Computed values

Within MACE-MPA-0 (machine-learned potential), zirconium germanate in C2/m is found to have a lowest Γ-point phonon frequency excluding acoustic modes (imaginary reported as negative) of 81.40 cm⁻¹. In2AlAs3 in I-4m2 (-3.6% biaxial (110) strain at constant perpendicular cell length) was studied in PET-OMat-S (machine-learned potential), where its lowest Γ-point phonon frequency excluding acoustic modes (imaginary reported as negative) equals 41.46 cm⁻¹. Within PBEsol, Pt3NiAl4 in R3 (+1% biaxial strain in the (0001) plane) is found to have a lowest Γ-point phonon frequency excluding acoustic modes (imaginary reported as negative) of 92.84 cm⁻¹. Within GFN1-xTB (tight binding), SnSi2Ge3 in P3m1 (uniaxially strained by +1% along [0001]) is found to have a lowest Γ-point phonon frequency excluding acoustic modes (imaginary reported as negative) of 39.38 cm⁻¹.